Compound; Case; Method; Remark; Energy relative to the preferred form with site symmetry 2 [eV]; Average bond length around In [angstrom]; Smallest first-neighbour distance around indium [angstrom]; Longest In nearest-neighbor bond length [angstrom]; Shift of In away from its nominal lattice site [angstrom]
Zn₂SnO₄ (P₄₁₂₂) with 12.5% of the Zn sites occupied by In (3.1×10²¹ cm⁻³); periodic array of neutral dopants, site beside 4 O, at the undoped r2SCAN lattice, a competing form, moved to the site beside 6 O, site symmetry 2; r2SCAN; not checked against measurements; 0.08; 2.158; 2.112; 2.209; 0.01